DFT results

[LDA+SOC] GaAl3PAs3 (No. 8): calculated band gap Eg = 1.2 eV
[v2-sregTM] TiAs2 (No. 181): calculated band gap Eg = 0.0 eV
[HSE06 hybrid DFT] Si7C (No. 25): calculated band gap Eg = 0.2 eV
[HSE06 hybrid DFT] WRuAl2 (No. 63): calculated band gap Eg = 0.0 eV